DFT results

According to r2SCAN+rVV10, the reaction SiHCl2* → SiHCl* + Cl* (decomposition of an adsorbed fragment; the group's Cl moves to a surface Si atom that is bonded to its site, and its Si atom bonds to a surface Si atom that is bonded to its site) at neighbouring atoms of two dimers in one row (Si-SiHCl2 and Si-H) on otherwise clean Si(001)-2×1 (2.36 nm² cell) (remark: the reference surface isn't in its lowest form; the reference surface relaxed to a lower form) has a Cl-Si distance at the transition state (a bond that the reaction forms) of 2.13 Å, a Si-Si distance at the transition state (a bond that the reaction forms) of 2.80 Å, a Si-Cl distance at the transition state (a bond that the reaction breaks) of 2.99 Å and a lower bound on the transition state's imaginary frequency of 99 cm-1.